First-principles data

ωB97M-V//ωB97X-D3(BJ) gives the gas-phase dissociation B(CH2Ph)Cl2⁻ → BCl2 + CH2Ph⁻ (remark: not checked against measurements) a dissociation energy (T = 0 K) of 3.38 eV. ωB97M-V//ωB97X-D3(BJ) gives the gas-phase dissociation SnMe(OH)⁻ → Sn(OH)⁻ + CH3 (remark: not checked against measurements) a dissociation energy (T = 0 K) of 2.26 eV. ωB97M-V//ωB97X-D3(BJ) predicts that the gas-phase dissociation Hmmp⁺ → CH3OCHC(CH3)2OH + H⁺ (parent molecule: 1-methoxy-2-methyl-2-propanol) (remark: not checked against measurements) has a dissociation energy (T = 0 K) of 8.79 eV. ωB97M-V//ωB97X-D3(BJ) predicts that the reaction AlCl⁻(g) → Al(g) + Cl⁻(g) (remark: not checked against measurements; more diffuse functions might bind the anion more) has a dissociation energy (T = 0 K) of 1.73 eV. ωB97M-V//ωB97X-D3(BJ) gives the gas-phase dissociation GeCl3(OtBu)⁻ → GeCl2(OtBu) + Cl⁻ (remark: not checked against measurements) a dissociation energy (T = 0 K) of 1.85 eV. ωB97M-V//ωB97X-D3(BJ) gives the gas-phase dissociation BH2(OH2)⁻ (in loosely held pieces) → BH(OH2) + H⁻ (remark: not checked against measurements; a structure keeps a stray imaginary mode) a dissociation energy (T = 0 K) of 6.49 eV. ωB97M-V//ωB97X-D3(BJ) gives the gas-phase dissociation MoO(OEt)⁺ → MoO + OEt⁺ (rearranged) (remark: not checked against measurements) a dissociation energy (T = 0 K) of 3.21 eV. ωB97M-V//ωB97X-D3(BJ) gives the gas-phase release of a singly charged hydrogen cation from ZrH$_{2}$F⁺ to form ZrHF (remark: not checked against measurements) a dissociation energy (T = 0 K) of 9.13 eV. ωB97M-V//ωB97X-D3(BJ) predicts that the gas-phase dissociation IrCp(cod)⁺ → Ir(cod)⁺ + Cp (cod: 1,5-cyclooctadiene) (remark: not checked against measurements) has a dissociation energy (T = 0 K) of 4.22 eV. ωB97M-V//ωB97X-D3(BJ) gives the gas-phase reaction SiOBr⁻ → SiBr⁻ + O (remark: not checked against measurements) a dissociation energy (T = 0 K) of 7.65 eV. ωB97M-V//ωB97X-D3(BJ) gives the dissociation of IrBr$_{4}$⁻ into IrBr$_{3}$ and Br⁻ in the gas phase (remark: not checked against measurements) a dissociation energy (T = 0 K) of 3.02 eV. ωB97M-V//ωB97X-D3(BJ) predicts that the gas-phase fragmentation [BCl$_{2}$(OSiH$_{3}$)]⁺ → [BCl$_{2}$]⁺ + SiH$_{3}$O (remark: not checked against measurements) has a dissociation energy (T = 0 K) of 2.98 eV. ωB97M-V//ωB97X-D3(BJ) predicts that the gas-phase dissociation InMe2(GeH3)⁻ → InMe2 + GeH3⁻ (remark: not checked against measurements) has a dissociation energy (T = 0 K) of 1.69 eV. ωB97M-V//ωB97X-D3(BJ) gives the gas-phase dissociation ScCp3⁺ → ScCp2 + Cp⁺ (remark: not checked against measurements) a dissociation energy (T = 0 K) of 4.50 eV. ωB97M-V//ωB97X-D3(BJ) gives the gas-phase dissociation MgH(iPr)⁻ → MgH⁻ + iPr (remark: not checked against measurements) a dissociation energy (T = 0 K) of 1.45 eV. ωB97M-V//ωB97X-D3(BJ) predicts that the dissociation of gaseous HC$_{3}$N⁻ into C$_{2}$H and CN⁻ (parent molecule: cyanoacetylene) (remark: not checked against measurements) has a dissociation energy (T = 0 K) of 2.86 eV. ωB97M-V//ωB97X-D3(BJ) predicts that the gas-phase dissociation 4-ClC6H4NH2⁺ → C6H5ClN (SMILES [NH]c1ccc(Cl)cc1) + H⁺ (parent molecule: 4-chloroaniline) (remark: not checked against measurements) has a dissociation energy (T = 0 K) of 9.74 eV. ωB97M-V//ωB97X-D3(BJ) predicts that the gas-phase dissociation CFI2⁺ → CI2 + F⁺ (remark: not checked against measurements) has a dissociation energy (T = 0 K) of 14.15 eV. ωB97M-V//ωB97X-D3(BJ) gives the dissociation of gaseous NiCl(OH)⁻ into NiCl and OH⁻ (remark: not checked against measurements; an electronic state is unsure) a dissociation energy (T = 0 K) of 4.18 eV. ωB97M-V//ωB97X-D3(BJ) gives the dissociation of SiH$_{2}$FCl⁻ into SiH$_{2}$Cl and F⁻ in the gas phase (remark: not checked against measurements; the ion is at best metastable) a dissociation energy (T = 0 K) of 3.06 eV. ωB97M-V//ωB97X-D3(BJ) gives the gas-phase dissociation Ga(OEt)3⁺ → Ga(OEt)2⁺ + OEt (remark: not checked against measurements; a structure keeps a stray imaginary mode) a dissociation energy (T = 0 K) of 1.56 eV. ωB97M-V//ωB97X-D3(BJ) predicts that the gas-phase dissociation tBu⁺ → Me2C=CH2 + H⁺ (parent molecule: tert-butyl radical) (remark: not checked against measurements) has a dissociation energy (T = 0 K) of 8.36 eV. ωB97M-V//ωB97X-D3(BJ) gives the gas-phase dissociation Cu(NH2)⁻ → Cu⁻ + NH2 (remark: not checked against measurements) a dissociation energy (T = 0 K) of 2.11 eV. ωB97M-V//ωB97X-D3(BJ) predicts that the gas-phase release of a singly charged chlorine cation from TiHCl⁺ to form TiH (remark: not checked against measurements) has a dissociation energy (T = 0 K) of 10.08 eV. ωB97M-V//ωB97X-D3(BJ) predicts that InCl(NH$_{2}$)⁺ → NH$_{2}$⁺ + InCl (gas phase) (remark: not checked against measurements) has a dissociation energy (T = 0 K) of 4.64 eV. ωB97M-V//ωB97X-D3(BJ) predicts that the gas-phase dissociation SiMe2(nPr)⁺ → SiMe(nPr) + CH3⁺ (remark: not checked against measurements) has a dissociation energy (T = 0 K) of 6.46 eV. ωB97M-V//ωB97X-D3(BJ) predicts that the gas-phase release of a singly charged chlorine cation from InCl$_{2}$(NH$_{2}$)⁺ to form InCl(NH$_{2}$) (remark: not checked against measurements) has a dissociation energy (T = 0 K) of 7.50 eV. ωB97M-V//ωB97X-D3(BJ) predicts that the gas-phase dissociation IrO(OH)2⁻ → Ir(OH)2 + O⁻ (remark: not checked against measurements; includes a large, rough spin-orbit shift; a ground state's spin is unsure; spin-contaminated) has a dissociation energy (T = 0 K) of 4.97 eV. ωB97M-V//ωB97X-D3(BJ) predicts that the gas-phase reaction WFCl$_{5}$⁻ → WFCl$_{4}$⁻ + Cl (remark: not checked against measurements; far from the other functionals) has a dissociation energy (T = 0 K) of 3.03 eV. ωB97M-V//ωB97X-D3(BJ) gives the gas-phase dissociation TaF5(py)⁺ → TaF4(py) + F⁺ (py: pyridine) (remark: not checked against measurements) a dissociation energy (T = 0 K) of 13.44 eV. ωB97M-V//ωB97X-D3(BJ) gives the gas-phase dissociation SnMe2(OH)⁻ → SnMe(OH)⁻ + CH3 (remark: not checked against measurements) a dissociation energy (T = 0 K) of 2.55 eV. ωB97M-V//ωB97X-D3(BJ) predicts that the gas-phase dissociation SeMe(CF3)⁻ (in loosely held pieces) → SeMe + CF3⁻ (remark: not checked against measurements) has a dissociation energy (T = 0 K) of 1.15 eV.